Computed values

the gas-phase ligand-exchange reaction Ga(C₂H₅)₃ + SiH₃N(CH₃)₂ → Ga(N(CH₃)₂)(C₂H₅)₂ + SiH₃CH₂CH₃ was studied in transition-state theory with Eckart tunneling on ωB97M-V//ωB97X-D3(BJ) (remark: not checked against measurements), where its log10 of the rate constant in cm³ molecule⁻¹ s⁻¹ (100 °C, high-pressure limit) equals -24.7, its log10 of the rate constant in cm³ molecule⁻¹ s⁻¹ (200 °C, high-pressure limit) equals -23.0, its log10 of the rate constant in cm³ molecule⁻¹ s⁻¹ (300 °C, high-pressure limit) equals -21.9 and its log10 of the rate constant in cm³ molecule⁻¹ s⁻¹ (400 °C, high-pressure limit) equals -21.0.

Within transition-state theory with Eckart tunneling on ωB97M-V//ωB97X-D3(BJ), SiHI₂OCH₃ + CH₃OH → SiI₂(OCH₃)₂ + H₂ (gas-phase protonolysis) (remark: this method missed its lab check on rates) is found to have a log10 of the rate constant in cm³ molecule⁻¹ s⁻¹ (100 °C, high-pressure limit) of -29.7, a log10 of the rate constant in cm³ molecule⁻¹ s⁻¹ (200 °C, high-pressure limit) of -26.7, a log10 of the rate constant in cm³ molecule⁻¹ s⁻¹ (300 °C, high-pressure limit) of -24.7 and a log10 of the rate constant in cm³ molecule⁻¹ s⁻¹ (400 °C, high-pressure limit) of -23.2.

Within transition-state theory with Eckart tunneling on ωB97M-V//ωB97X-D3(BJ), the gas-phase ligand exchange Nb((CH3)3CN)(N(CH3)2)3 + SiH2I2 → Nb((CH3)3CN)(N(CH3)2)2I + SiH2IN(CH3)2 (remark: not checked against measurements; overstated, as the saddle lies below the reactants) is found to have a log10 of the rate constant in cm³ molecule⁻¹ s⁻¹ (100 °C, high-pressure limit) of -12.1, a log10 of the rate constant in cm³ molecule⁻¹ s⁻¹ (200 °C, high-pressure limit) of -13.1, a log10 of the rate constant in cm³ molecule⁻¹ s⁻¹ (300 °C, high-pressure limit) of -13.8 and a log10 of the rate constant in cm³ molecule⁻¹ s⁻¹ (400 °C, high-pressure limit) of -14.3.

Within transition-state theory with Eckart tunneling on CCSD(T)//ωB97X-D3(BJ), the homogeneous gas reaction in which NbHF₄ and SiH₄ swap ligands to yield NbH₂F₃ and SiH₃F (remark: not checked against measurements; its basis overbinds saddles with such heavy atoms, so the barrier is probably too low) is found to have a log10 of the rate constant in cm³ molecule⁻¹ s⁻¹ (100 °C, high-pressure limit) of -23.7, a log10 of the rate constant in cm³ molecule⁻¹ s⁻¹ (200 °C, high-pressure limit) of -21.5, a log10 of the rate constant in cm³ molecule⁻¹ s⁻¹ (300 °C, high-pressure limit) of -20.0 and a log10 of the rate constant in cm³ molecule⁻¹ s⁻¹ (400 °C, high-pressure limit) of -19.0.

Within transition-state theory with Eckart tunneling on PW6B95-D3(BJ)//ωB97X-D3(BJ), the gas-phase protolysis MoH2(EtCp)2 + CH3OH → MoH2(CH3O)(EtCp) + EtCpH (EtCpH: 1-ethylcyclopentadiene) (remark: the same calculation in ωB97M-V missed its lab check on rates; part of the path wasn't followed, so the barrier may be higher) is found to have a log10 of the rate constant in cm³ molecule⁻¹ s⁻¹ (100 °C, high-pressure limit) of -38.3, a log10 of the rate constant in cm³ molecule⁻¹ s⁻¹ (200 °C, high-pressure limit) of -33.5, a log10 of the rate constant in cm³ molecule⁻¹ s⁻¹ (300 °C, high-pressure limit) of -30.3 and a log10 of the rate constant in cm³ molecule⁻¹ s⁻¹ (400 °C, high-pressure limit) of -28.0.

the gas-phase protolysis Sn(CH3)(NH2)3 + NH3 → Sn(NH2)4 + CH4 was studied in transition-state theory with Eckart tunneling on ωB97M-V//ωB97X-D3(BJ) (remark: this method missed its lab check on rates), where its log10 of the rate constant in cm³ molecule⁻¹ s⁻¹ (100 °C, high-pressure limit) equals -35.3, its log10 of the rate constant in cm³ molecule⁻¹ s⁻¹ (200 °C, high-pressure limit) equals -31.0, its log10 of the rate constant in cm³ molecule⁻¹ s⁻¹ (300 °C, high-pressure limit) equals -28.1 and its log10 of the rate constant in cm³ molecule⁻¹ s⁻¹ (400 °C, high-pressure limit) equals -26.0.

Within transition-state theory with Eckart tunneling on PBE0-D3(BJ)//ωB97X-D3(BJ), the gas-phase protolysis AlH(CH3)2 + CH3SH → AlH(CH3S)(CH3) + CH4 (remark: the same calculation in ωB97M-V missed its lab check on rates) is found to have a log10 of the rate constant in cm³ molecule⁻¹ s⁻¹ (100 °C, high-pressure limit) of -14.5, a log10 of the rate constant in cm³ molecule⁻¹ s⁻¹ (200 °C, high-pressure limit) of -14.5, a log10 of the rate constant in cm³ molecule⁻¹ s⁻¹ (300 °C, high-pressure limit) of -14.4 and a log10 of the rate constant in cm³ molecule⁻¹ s⁻¹ (400 °C, high-pressure limit) of -14.3.

Within transition-state theory with Eckart tunneling on PBE0-D3(BJ)//ωB97X-D3(BJ), the gas-phase protolysis Nb((CH3)3CN)(N(CH3)2)3 + (CH3)2NNH2 → Nb(CH3N(CH3)NH)((CH3)3CN)(N(CH3)2)2 + HN(CH3)2 (remark: the same calculation in ωB97M-V missed its lab check on rates) is found to have a log10 of the rate constant in cm³ molecule⁻¹ s⁻¹ (100 °C, high-pressure limit) of -19.2, a log10 of the rate constant in cm³ molecule⁻¹ s⁻¹ (200 °C, high-pressure limit) of -18.7, a log10 of the rate constant in cm³ molecule⁻¹ s⁻¹ (300 °C, high-pressure limit) of -18.3 and a log10 of the rate constant in cm³ molecule⁻¹ s⁻¹ (400 °C, high-pressure limit) of -18.0.

Within transition-state theory with Eckart tunneling on CCSD(T)//ωB97X-D3(BJ), the gas-phase oxidative-addition pathway from Ru(CO)₄ + H₂S to RuH(SH)(CO)₄ (remark: the same calculation in ωB97M-V missed its lab check on rates; overstated, as the saddle lies below the reactants; may be far slower at low pressure; its basis overbinds saddles with such heavy atoms, so the barrier is probably too low) is found to have a log10 of the rate constant in cm³ molecule⁻¹ s⁻¹ (100 °C, high-pressure limit) of -10.0, a log10 of the rate constant in cm³ molecule⁻¹ s⁻¹ (200 °C, high-pressure limit) of -10.6, a log10 of the rate constant in cm³ molecule⁻¹ s⁻¹ (300 °C, high-pressure limit) of -11.1 and a log10 of the rate constant in cm³ molecule⁻¹ s⁻¹ (400 °C, high-pressure limit) of -11.3.

Within transition-state theory with Eckart tunneling on ωB97M-V//ωB97X-D3(BJ), the gas-phase reaction MoH2Cp2 + SiH(OSiH3)3 → MoH(Si(OSiH3)3)Cp2 + H2 (second reactant: a molecular model of a hydride; surface modeled: silica) (remark: not checked against measurements) is found to have a log10 of the rate constant in cm³ molecule⁻¹ s⁻¹ (100 °C, high-pressure limit) of -39.8, a log10 of the rate constant in cm³ molecule⁻¹ s⁻¹ (200 °C, high-pressure limit) of -34.5, a log10 of the rate constant in cm³ molecule⁻¹ s⁻¹ (300 °C, high-pressure limit) of -31.0 and a log10 of the rate constant in cm³ molecule⁻¹ s⁻¹ (400 °C, high-pressure limit) of -28.5.

the gas-phase addition MoO2(acac)2 + Si2H6 → MoO(SiH3O)(SiH3)(acac)2 (acac: acetylacetonate) was studied in transition-state theory with Eckart tunneling on r²SCAN-D4//ωB97X-D3(BJ) (remark: not checked against measurements; a lower saddle may exist; may be far slower at low pressure), where its log10 of the rate constant in cm³ molecule⁻¹ s⁻¹ (100 °C, high-pressure limit) equals -37.2, its log10 of the rate constant in cm³ molecule⁻¹ s⁻¹ (200 °C, high-pressure limit) equals -32.7, its log10 of the rate constant in cm³ molecule⁻¹ s⁻¹ (300 °C, high-pressure limit) equals -29.8 and its log10 of the rate constant in cm³ molecule⁻¹ s⁻¹ (400 °C, high-pressure limit) equals -27.7.

Within transition-state theory with Eckart tunneling on PW6B95-D3(BJ)//ωB97X-D3(BJ) (ωB97X-V for some structures), the gas-phase formation of Mo(SiHCl₂)Br₃ and HBr from MoBr₄ and SiH₂Cl₂ by silylation (remark: not checked against measurements) is found to have a log10 of the rate constant in cm³ molecule⁻¹ s⁻¹ (100 °C, high-pressure limit) of -31.5, a log10 of the rate constant in cm³ molecule⁻¹ s⁻¹ (200 °C, high-pressure limit) of -27.8, a log10 of the rate constant in cm³ molecule⁻¹ s⁻¹ (300 °C, high-pressure limit) of -25.4 and a log10 of the rate constant in cm³ molecule⁻¹ s⁻¹ (400 °C, high-pressure limit) of -23.6.